Calculated properties

## Cs2CaS2O8 in R-3m
DFT-HSE06 results
calculated Eg: 7.41 eV

## Cs2SrSe2O8 in R-3m
DFT-HSE06 results
calculated Eg: 6.16 eV

## TiSi₃C₄ in Amm2, -2% equibiaxial strain in (001)
DFT-HSE06 results
calculated Eg: 2.34 eV

## YSI in R-3m
HSE06+D3(BJ) results
calculated Eg: 3.38 eV